DFT results

β-Ga2O3, Sn_Ga-Zn_Ga pair, charge state +1, total spin 1/2, on two Ga sites coordinated by 4 and 6 O atoms at average distances of 1.84 and 2.00 Å respectively, approximate point group Cs by DD-PBE0 on HSE06 geometries -> net unpaired spin on all gallium atoms combined -0.02 electrons, net unpaired spin on all oxygen atoms combined 1.00 electrons, net unpaired spin on all tin atoms combined 0.00 electrons, net unpaired spin on all zinc atoms combined 0.01 electrons
cubic GaP, point defect W_Ga, charge state +1, S = 1, approximately Td symmetry by r2SCAN on HSE06 geometries -> net unpaired spin on all gallium atoms combined 0.35 electrons, net unpaired spin on all phosphorus atoms combined 0.24 electrons, net unpaired spin on all tungsten atoms combined 1.41 electrons
MgO (Fm-3m), Ga on Mg's site next to a vacancy of Mg, charge +2, spin 3/2, about C2v symmetry by PBEsol on HSE06 geometries -> net unpaired spin on all gallium atoms combined 0.00 electrons, net unpaired spin on all magnesium atoms combined -0.04 electrons, net unpaired spin on all oxygen atoms combined 3.04 electrons
wurtzite GaN (P6_3mc), P_N-P_N pair, q = +1, S = 1/2, approximate Cs symmetry by DD-PBE0 on HSE06 geometries (remark: this charge is never the stable one) -> net unpaired spin on all gallium atoms combined 0.17 electrons, net unpaired spin on all nitrogen atoms combined 0.28 electrons, net unpaired spin on all phosphorus atoms combined 0.55 electrons